Calculated properties

gaseous Y(NH2)(OEt)2, name: amidodiethoxoyttrium; ωB97M-V//ωB97X-D3(BJ); Y 5s component of the MO hosting the attached electron after geometry relaxation of the anion 44 %; Y 4d component of the MO hosting the attached electron after geometry relaxation of the anion 16 %; portion of the geometry-optimised anion's extra-electron orbital falling outside the shells occupied in the free atoms 37 %; excess-electron orbital RMS radius (optimised anion) 3.0 Å